Computed values

Te incorporated on the Se sublattice (site 1 of 3) in monoclinic arsenic triselenide (1 out of 24) was studied in rev-vdW-DF2 (remark: doubtful: it includes the strain energy of another functional's geometry), where its substitutional energy equals 0.38 eV. Within r2SCAN, Se incorporated on the C sublattice (site 3 of 3) in silver tricyanomethanide (#8) (1 out of 16) (remark: doubtful: it includes the strain energy of another functional's geometry) is found to have a substitutional energy of 2.09 eV. Within MACE-MPA-0 (machine-learned potential), Ti incorporated on the Sc sublattice (site 2 of 2) in Sc6SiSe3S2 (#12) (1 out of 18) is found to have a substitutional energy of 1.20 eV. Within LDA, Br incorporated on the S sublattice (site 4 of 4) in Ta2CuS4 (#156) (1 out of 16) (remark: doubtful: it includes the strain energy of another functional's geometry) is found to have a substitutional energy of 0.94 eV. Within PBEsol, Ba incorporated on the Sr sublattice in Sr2MgGa3Al4 (#21) (1 out of 6) is found to have a substitutional energy of -0.04 eV. Au substituting for Pt (site 2 of 4) in Hf2Pt9Zn (P4/mmm) (1 in 18) was studied in OFR2 (remark: doubtful: it includes the strain energy of another functional's geometry), where its substitutional energy equals 0.72 eV. Within r2SCAN, Mn incorporated on the Cr sublattice in NaCrSe2 (#164) (1 out of 9) is found to have a substitutional energy of 0.53 eV. Within r2SCAN, Ge incorporated on the As sublattice (site 1 of 4) in CdAl4As4Se (#160) (1 out of 16) is found to have a substitutional energy of 2.07 eV. Within PET-OMAD-S (machine-learned potential), Se substituting for P (4-fold site) in Sr3Ag2Zn2P4 (P-3m1) (1 in 16) is found to have a substitutional energy of -0.63 eV. Within rVV10, Cl incorporated on the S sublattice (site 1 of 5) in Sn3Pt2S10 (#12) (1 out of 30) is found to have a substitutional energy of -0.28 eV. Within r2SCAN, W incorporated on the Ta sublattice (8-fold site) in Ta4Al3 (#191) (1 out of 16) is found to have a substitutional energy of 0.50 eV. C incorporated on the O sublattice (next to 2 Ga and 1 Ta) in wolframite-type gallium tantalate (1 out of 16) was studied in PBEsol, where its substitutional energy equals 7.59 eV.